{"formula": "ScY₂Zn", "sg": "P4mm", "xc": "HSE06 hybrid DFT", "average DOS within approximately ±0.2 eV of the Fermi level [states/eV per atom]": 0.789, "average band velocity magnitude at EF [10⁵ m/s]": 2.589}
{"formula": "Mg4CdTe5", "sg": "R3m", "case": "neutral Te vacancy (site 3 of 5), 30-atom cell, from the pure elements", "xc": "HSE06 hybrid DFT", "defect formation energy [eV]": 4.04}
{"formula": "ordered BaSn₀.₂₅Ge₀.₇₅O₃", "sg": "P1", "xc": "r2SCANh", "calculated energy gap [eV]": 4.35}
{"formula": "Ga₄SrY", "sg": "I4̄m2", "xc": "MACE-MPA-0 (machine-learned potential)", "atomic volume [A^3/atom]": 23.4}
{"formula": "WMo3C4", "sg": "Pmn21", "xc": "HSE06 hybrid DFT", "calculated energy gap [eV]": 0.00}
{"formula": "Ti2NAs", "sg": "R3m", "case": "(11-20) surface, 9.4 Å film", "xc": "SCAN+rVV10", "average DOS within approximately ±0.2 eV of the Fermi level [states/eV per atom]": 0.435}
{"formula": "ordered Ba₀.₇₅Sr₀.₂₅Au", "sg": "Im3̄m", "case": "neutral gold monovacancy (V_Au), pure-element reservoirs, 32-atom supercell", "xc": "PET-OMAD-S (machine-learned potential)", "defect formation energy [eV]": 1.07}
{"formula": "W2IrRh", "sg": "I4/mmm", "case": "(100) surface, 9.7 Å film", "xc": "HSE06 hybrid DFT", "WF [eV]": 4.62}
{"formula": "AsIn₄N₃", "sg": "P3m1", "case": "(112̄0) slab, thickness t = 7.3 Å", "xc": "HSE06 hybrid DFT", "ionization potential [eV]": 5.12}
{"formula": "Nb2Ru3Sn2", "sg": "R3m", "case": "neutral Sn vacancy (13-fold site), 28-atom cell, from the pure elements", "xc": "HSE06 hybrid DFT", "remark": "doubtful: it includes the strain energy of another functional's geometry", "defect formation energy [eV]": 5.42}
{"formula": "AsGa₃NSb", "sg": "Imm2", "case": "(010) slab, thickness t = 3.9 Å", "xc": "DFT-LDA", "remark": "doubtful", "WF [eV]": 4.31}
{"formula": "Al₅Mo", "sg": "C2/c", "case": "substitutional tin impurity at the molybdenum site (Sn_Mo), substituted fraction x = 1/6", "xc": "r2SCAN meta-GGA", "lattice parameter along the a axis [Å]": 8.534, "b-axis lattice constant [Å]": 4.923, "unit cell dimension c [Å]": 9.345, "avg. dopant–NN distance (12 neighbors) [Å]": 2.890, "relative change in volume per atom [%]": 2.818}
{"formula": "ordered Mg₃In₀.₇₅Ga₀.₂₅", "sg": "P4/mmm", "xc": "r2SCAN meta-GGA", "remark": "doubtful", "average DOS within approximately ±0.4 eV of the Fermi level [states/eV per atom]": 0.350}
{"formula": "Mo₃V₄", "sg": "R3̄m", "xc": "TM", "average DOS within approximately ±0.4 eV of the Fermi level [states/eV per atom]": 0.983}
{"formula": "Fe₂RbTe₃", "sg": "C222₁", "case": "substitutional cobalt impurity at the iron site (Co_Fe), substituted fraction x = 1/8", "xc": "r2SCAN meta-GGA", "remark": "doubtful: the cells may differ in a second way, such as a distortion that only some of them made, so their differences needn't come from the stated change", "energy of substitution [eV]": 0.11}
{"formula": "GeLaPPd", "sg": "P4/nmm", "case": "(100) slab, thickness t = 8.3 Å", "xc": "r2SCAN meta-GGA", "WF [eV]": 3.75}
{"formula": "Ni₂Pt₃Sc", "sg": "Cmmm", "xc": "DFT (PBEsol)", "formation energy per atom [eV atom⁻¹]": -0.50}
{"formula": "Fe₅MnNi₃Pd₃", "sg": "Cm", "case": "neutral manganese antisite on the nickel site (Mn_Ni) (site 2 of 3), pure-element reservoirs, 36-atom supercell", "xc": "MACE-MPA-0 (machine-learned potential)", "defect formation energy [eV]": 0.56}
{"formula": "Fe₈Mn₃Si₅", "sg": "Pm3̄m", "xc": "r2SCAN meta-GGA", "average DOS within approximately ±0.4 eV of the Fermi level [states/eV per atom]": 0.533, "spin polarisation of the electronic states near the Fermi level [%]": 91.18, "largest local spin magnetic moment μ_spin [μB]": 2.952}
{"formula": "BiKSeTe", "sg": "R3m", "xc": "DFT (PBEsol)", "compression modulus [GPa]": 31}
{"formula": "La2CoAlO6", "sg": "R-3", "xc": "HSE06 hybrid DFT", "calculated energy gap [eV]": 4.06}
{"formula": "MoS₈Ta₂V", "sg": "Pmm2", "case": "neutral hydrogen interstitial (Hᵢ), pure-element reservoirs, 24-atom supercell", "xc": "rVV10", "defect formation energy [eV]": -0.09}
{"formula": "PtRu₆Ta₅", "sg": "Immm", "case": "(010) slab, thickness t = 10.2 Å", "xc": "r2SCAN+SOC", "remark": "doubtful: it includes the strain energy of another functional's geometry", "E_surf [J m-2]": 2.61}
{"formula": "H₃NaO₂", "sg": "Pbca", "case": "neutral hydrogen monovacancy (V_H) (site 3 of 3), 48-atom supercell", "xc": "r2SCAN+D3(BJ)", "total spin magnetic moment of the cell [μB]": 1}
{"formula": "Co₂FeMn", "sg": "P4/mmm", "xc": "DFT (PBEsol)", "average DOS within approximately ±0.4 eV of the Fermi level [states/eV per atom]": 0.679, "spin polarisation of the electronic states near the Fermi level [%]": 30.65, "largest local spin magnetic moment μ_spin [μB]": 2.840}
{"formula": "Al₅Ni₄Ru", "sg": "C2/m", "case": "(100) slab, thickness t = 17.8 Å", "xc": "r2SCAN meta-GGA", "WF [eV]": 4.39}
{"formula": "LuB₁₂ (lutetium dodecaboride)", "sg": "Fm3̄m", "case": "(001) slab, thickness t = 7.4 Å", "xc": "r2SCAN meta-GGA", "average DOS within approximately ±0.2 eV of the Fermi level [states/eV per atom]": 0.247}
{"formula": "AuAl", "sg": "Pnma", "case": "Zn substituting for Al, 6.25% Zn", "xc": "r2SCAN+SOC", "average DOS within approximately ±0.4 eV of the Fermi level [states/eV per atom]": 0.227}
{"formula": "Pd6Ge2Sb", "sg": "P-62m", "case": "(10-10) surface, 12.3 Å film", "xc": "DFT (PBEsol)", "E_surf [J m-2]": 1.49}
{"formula": "GeTe (germanium telluride)", "sg": "P3m1", "case": "two-dimensional crystal, 2-layer-thick film", "xc": "vdW-DF-C09", "calculated energy gap [eV]": 0.66, "experiment": "bulk GeTe (amorphous): optical gap 0.7 eV (298 K, Tauc gap)"}
{"formula": "ordered Hf₀.₅Ti₀.₅Ni", "sg": "R3̄m", "case": "(112̄0) slab, thickness t = 4.1 Å", "xc": "r2SCAN+rVV10", "E_surf [J m-2]": 2.22}
{"formula": "O₄TiV", "sg": "C222₁", "case": "(110) slab, thickness t = 4.6 Å", "xc": "r2SCAN+D3(BJ)", "net magnetic moment μ [μ_B/atom]": 0.17}